monoclinic Hf₂Zr₂Co₂In₅ (P2/m) by DFT (r2SCAN) → elastic tensor component C11 171 GPa, elastic tensor component C12 59.9 GPa, elastic tensor component C13 60.6 GPa, elastic tensor component C22 176 GPa, elastic tensor component C23 72.3 GPa, elastic tensor component C33 189 GPa
tetragonal TaNb₄Zn (P4/mmm) by DFT (r2SCAN) → Ta 5d PDOS per atom integrated over occupied states 3.9, EF-referenced center of mass of the occupied Ta 5d partial DOS -1.73 eV, Nb 4d PDOS per atom integrated over occupied states 4.4, EF-referenced center of mass of the occupied Nb 4d partial DOS -1.71 eV, Zn 3d PDOS per atom integrated over occupied states 9.9, EF-referenced center of mass of the occupied Zn 3d partial DOS -7.12 eV
orthorhombic HfNbGa₂ (Amm2) by DFT (r2SCAN) → density of states at the Fermi level 0.49 per eV per atom
tetragonal ZnGeAs₂ (P4̄m2) by DFT (r2SCAN) → reflectance trough wavelength 580 nm, R at the reflectance dip 33 %